DFT results

1. trifluoroacetylacetone (enol) adsorbed on hydroxylated monoclinic HfO2(-111), with 2.3 terminal OH and 2.3 bridging OH per nm², coverage 0.76 per nm², reacted: split into C5H4O2F3 (on Hf) and H (on O), 1 O-H bond opened: rev-vdW-DF2//r2SCAN+rVV10 (remark: not checked against measurements; other products may be lower) reactive adsorption energy from the gas (negative if exothermic) -1.77 eV
2. atomic O adsorbed on α-cristobalite SiO2(101) with 4.9 Si-H per nm², coverage 0.61 per nm², reacted: OH (with H from the surface, on Si): r2SCAN+rVV10 (remark: not checked against measurements; other products may be lower) reactive adsorption energy from the gas (negative if exothermic) -6.43 eV
3. Si(OEt)4 adsorbed on Si(100)-(2×1), with one F on each dimer atom, coverage 0.85 per nm², reacted: split into SiC6H15O3F (with F from the surface, unbound) and C2H5O (on Si), 1 Si-O bond opened: r2SCAN+rVV10 (remark: not checked against measurements; other products may be lower) reactive adsorption energy from the gas (negative if exothermic) -1.10 eV